In-Ga-Zn oxide (amorphous, 4:2:3 metal atomic ratio), O atom (bonded to 1 In and 2 Zn; 3.08 Å from the defect) at an O vacancy holding one H (charge -1; as H on metal; the missing O was bonded to 1 In, 1 Ga and 2 Zn; nearest metals Zn at 1.6 Å, Ga at 1.7 Å, Zn at 2.0 Å, In at 2.6 Å and Zn at 3.2 Å) by LAK on r2SCAN geometries (remark: such values missed their lab check; a learned potential made the glass; it may ionize in a larger cell; metals trap two of the electrons, and in HSE06 such forms are almost never as stable as charge +1) → quadrupole coupling C_Q of ¹⁷O 4.53 MHz
alpha-Al$_2$O$_3$, complex formed by Cu in an interstitial position and a Ga-on-Al substitution, q = 0, S = 1/2, approximately C3 symmetry by DD-PBE0 on HSE06 geometries (remark: this charge is never the stable one) → net spin on all the Al atoms 0.01 electrons, net spin on all the Cu atoms 0.17 electrons, net spin on all the Ga atoms 0.34 electrons, net spin on all the O atoms 0.48 electrons
Ga-Zn-O in the amorphous phase (Ga:Zn at. ratio 1:2), Zn atom (bonded to 4 O; 3.18 Å from the defect) at interstitial H (charge -1; as H on metal; nearest metals Zn at 1.6 Å, Ga at 2.9 Å, Zn at 3.0 Å, Zn at 3.2 Å and Ga at 3.4 Å) by HSE06 on r2SCAN geometries (remark: such values missed their lab check; a learned potential made the glass; usually not the lowest form at this charge) → quadrupole coupling C_Q of ⁶⁷Zn 15.3 MHz
amorphous SiO2 with 4.1 OH per nm², gain peak (mostly the Si-O stretch of OH bonded to Si) in the infrared difference spectrum (after less before, reacting groups only, field normal to the surface, 20 cm-1 line width) of the step O-H* + SiH3(NiPr2) → O-SiH3* + HNiPr2, 1.5 nm² cell by r2SCAN+rVV10 (remark: not checked against measurements; one small patch, and a learned potential made the glass; the product may have lower forms) → infrared intensity gained (per cell, as that of one line of the same height) 1.9 km/mol